Simulation summary

1. CH3OH adsorbed on Ru(10-15) precovered with 1.8 (EtCp) per nm², 1.69 nm² cell: rev-vdW-DF2 shortest O-Ru distance (adsorbate O, surface Ru) 2.27 Å, adsorbate C–H bond length 1.10 Å, adsorbate C–O bond length 1.44 Å, adsorbate O–H bond length 1.00 Å